First-principles data

Formula	Symmetry	Functional	Density of states at the Fermi energy [per eV per atom]
La₂IrZn₂	C2/m, no. 12	r2SCAN	0.66